Calculated properties

Calculations on monoclinic RbOsO4F (C2/m) with r²SCAN + SOC yield a valence-band spin splitting Δ_v of 0.00 meV, a valence-band linear Rashba/Dresselhaus spin-splitting coefficient of 0.00 eV Å, a SOC-induced conduction-band spin splitting of 0.00 meV and a spin-splitting coefficient α_CB of 0.00 eV Å.